DFT-HSE06 gives the neutral point defect $\mathrm{V_{In}}$ (site 1 of 2) in In$_{2}$Ga$_{3}$P$_{4}$Sb in P1 (30-atom supercell) (remark: doubtful) a total spin moment per cell of 1 μ_B.
DFT (LDA) predicts that the point defect $\mathrm{Re_{Sr}}$ in infinite-layer SrCuO$_{2}$ (1 in every 8 substituted) (remark: doubtful) has a total spin moment per cell of 2.037 μ_B.
SCAN gives the point defect $\mathrm{Fe_{Ga}}$ (site 2 of 5) in Ga$_{5}$Al$_{3}$N$_{7}$P in P3m1 (20% Fe substitution) (remark: doubtful: the moment doesn't fit the electron count, so bands are partly filled on this k-mesh) a total spin moment per cell of 4.602 μ_B and a maximum site-projected spin moment of 3.837 μ_B.
DFT-r2SCAN predicts that the point defect $\mathrm{S_{P}}$ (site 2 of 2) in CsP$_{2}$H$_{3}$O$_{6}$ in P-1 (1 in every 4 substituted) has a total spin moment per cell of 1 μ_B and a maximum site-projected spin moment of 0.161 μ_B.
DFT-r2SCAN gives substitutional vanadium on the Se site (site 1 of 2) in ε-indium(II) selenide in P-6m2 (1 in every 16 substituted) a total spin moment per cell of 5 μ_B and a maximum site-projected spin moment of 3.262 μ_B.
DFT (LDA) predicts that the point defect $\mathrm{Te_{Br}}$ in a sheet of Sr$_{2}$SeBr$_{2}$ (1 in every 14 substituted) has a total spin moment per cell of 1 μ_B.
mTASK predicts that the neutral point defect $\mathrm{V_{Zn}}$ (site 1 of 3) in CdZn$_{3}$Se$_{4}$ in R3m (32-atom supercell) (remark: doubtful: the moment doesn't fit the electron count, so bands are partly filled on this k-mesh) has a total spin moment per cell of 1.573 μ_B and a maximum site-projected spin moment of 0.227 μ_B.
r2SCAN+rVV10 gives the point defect $\mathrm{Ga_{Sn}}$ in CaMn$_{2}$SnO$_{6}$ in R3 (1 in every 4 substituted) a total spin moment per cell of 31 μ_B and a maximum site-projected spin moment of 3.866 μ_B.
DFT-r2SCAN gives the point defect $\mathrm{S_{O}}$ (site 1 of 3) in FeSeO$_{3}$F in P2$_{1}$/c (1 in every 24 substituted) (remark: not the ground state) a total spin moment per cell of 40 μ_B and a maximum site-projected spin moment of 4.067 μ_B.
r2SCAN+D3(BJ) gives the point defect $\mathrm{F_{O}}$ (site 4 of 8) in LaAlTa$_{2}$O$_{8}$ in Cm (12.5% F substitution) (remark: doubtful) a total spin moment per cell of 0.333 μ_B and a maximum site-projected spin moment of 0.076 μ_B.
DFT-HSE06 predicts that the point defect $\mathrm{Ga_{Cr}}$ in CrCu$_{3}$Se$_{4}$ in P-43m (1 in every 4 substituted) has a total spin moment per cell of 1.029 μ_B and a maximum site-projected spin moment of 2.370 μ_B.
DFT-PBEsol gives a neutral Co vacancy (next to 12 Co) in TaCo7 in Fm-3m (32-atom cell) (remark: doubtful) a total spin moment per cell of 34.2 μ_B.